Simulation summary

## nonpolar layered hexagonal GaN in which the layers are held flat and scandium substitutes for 16.7% of all cations while occupying only alternate basal layers, Ga40Sc8N48 supercell, zero stress
DFT (LDA) results
remark: not checked against measurements
relative energy with respect to the wurtzite phase: 332.7 meV per formula unit

## the gas-phase dissociative ionization e⁻ + HfMe3 → HfMe2⁺ + CH3 + 2 e⁻
PBE0-D3(BJ)//ωB97X-D3(BJ) results
remark: not checked against measurements
0 K thermochemical threshold energy: 9.40 eV

## cleavage of the IrF2Cl–F bond in gas-phase IrF3Cl
ωB97M-V//ωB97X-D3(BJ) results
remark: not checked against measurements
bond dissociation energy at 0 K: 3.37 eV

## amorphous gallium-zinc oxide (5:1 Ga:Zn), O atom (bonded to 2 Ga and 1 Zn; 3.22 Å from the defect) at interstitial H (charge -1; as a hydroxyl; nearest metals Ga at 2.3 Å, Ga at 2.4 Å, Ga at 2.4 Å, Ga at 2.9 Å and Ga at 3.0 Å)
LAK on r2SCAN geometries results
remark: such values missed their lab check; a learned potential made the glass; metals trap two of the electrons, and in HSE06 such forms are almost never as stable as charge +1
¹⁷O quadrupole coupling C_Q (eQV_zz/h): 4.96 MHz

## ScAl3 [Pm-3m], randomly located scandium vacancy defects (V_Sc), 12.0 defects per 100 lattice sites, i.e. 48% of the Sc sublattice, static lattice, directionally averaged
PBEsol + Kubo-Greenwood results
remark: not checked against measurements
residual electrical resistivity: 70.9 micro-ohm cm
residual resistivity per unit defect concentration: 5.9 μΩ cm per % of sites

## GaN, Si atom occupying a Ga lattice site neighboring a Ga vacancy defect (Si_{Ga}–Vac_{Ga}), charge -1, spin 1/2, about C1 symmetry, nucleus: Ga with 4 N at 1.94 to 1.96 Å, 4.74 Å from the atom with the most spin
hybrid DFT (HSE06) results
remark: the isotropic part lacks core polarization
smallest-magnitude principal value of the ⁶⁹Ga hyperfine tensor: 5.65 MHz
intermediate-magnitude principal value of the ⁶⁹Ga hyperfine tensor: 5.76 MHz
largest-magnitude principal value of the ⁶⁹Ga hyperfine tensor: 11.4 MHz

## V_O in a-InGaZnO4 (cooling rate 270 K/ps)
HISS results
remark: a learned potential made the glass; leaves out levels buried in the valence band; some of its traps are shallow in r2SCAN, and may ionise in a larger cell
site-to-site standard deviation of the filled Kohn-Sham defect level, q = 0: 0.49 eV

## gas-phase dissociative electron attachment e⁻ + MgCl(OiPr) → Mg(OiPr) + Cl⁻
CCSD(T)//ωB97X-D3(BJ) results
remark: not checked against measurements
0 K thermochemical threshold energy: 1.27 eV